compound & case & functional & remark & result \\
\hline
amorphous SiOCN network in which 11% of the atoms are hydrogen (simulation cell Si₄₀O₄₀N₁₈C₁₀H₁₄) & reaction Si-C + HCl → Si-Cl + H-C of one molecule with one Si-C bond, single typical site: bond length 1.88 Å, Si under attack with 2 O and 2 C neighbors, departing C with 2 H and 2 Si neighbors and angles to the bond of 106°, 107° and 120° & r2SCAN+rVV10 & the glass is a bond-switching model & theoretical zone-centre energy gap of the cell prior to the molecule's arrival 4.89 eV; theoretical zone-center band gap of the supercell with the intact molecule next to the reaction site 4.97 eV; theoretical HOMO–LUMO gap of the transition-state cell at Γ 4.65 eV; theoretical HOMO–LUMO gap of the product cell at Γ 4.92 eV \\
amorphous La2Si2O7 & reaction Si-O + HBr → Si-Br + H-O of one molecule with one Si-O bond, at one 1.68 Å bond picked for a low transition state, with the attacked Si bonded to 4 O, and the leaving O to 2 Si and 1 La at angles of 115° and 122° to the bond & PBE0-D3(BJ) on r2SCAN+rVV10 geometries & a learned potential made the glass; the molecule splits at another bond first & theoretical HOMO–LUMO gap of the product cell at Γ 6.41 eV \\
glassy InGaZnO₄ & reaction Zn-O + HCl → Zn-Cl + H-O of one molecule with one Zn-O bond, local environment of one typical 2.01 Å bond: 4 O around the attacked Zn, 2 Zn and 2 In around the departing O, with angles of 107°, 118° and 127° to the bond at the latter & PBE0-D3(BJ) on r2SCAN+rVV10 geometries & a learned potential made the glass & theoretical zone-centre energy gap of the cell prior to the molecule's arrival 3.42 eV \\
amorphous Nb2O5 & reaction Nb-O + H2 → Nb-H + H-O of one molecule with one Nb-O bond, at one 1.86 Å bond picked as typical, with the attacked Nb bonded to 6 O, and the leaving O to 2 Nb at an angle of 145° to the bond & r2SCAN+rVV10 & a learned potential made the glass & theoretical zone-centre energy gap of the cell prior to the molecule's arrival 3.30 eV; theoretical zone-center band gap of the supercell with the intact molecule next to the reaction site 3.31 eV \\
hydrogenated silicon-rich silicon nitride (SRN, a-SiN:H, H atomic fraction 13%) represented by Si₅₂N₅₆H₁₆ & reaction Si-N + HBr → Si-Br + H-N of one molecule with one Si-N bond, local geometry of one bond chosen for a low-lying saddle point: length 1.78 Å, target Si attached to 3 N and 1 Si, departing N attached to 3 Si at 103° and 113° relative to the bond & r2SCAN+rVV10 & the glass is a bond-switching model & theoretical zone-centre energy gap of the cell prior to the molecule's arrival 2.51 eV; theoretical zone-center band gap of the supercell with the intact molecule next to the reaction site 2.47 eV \\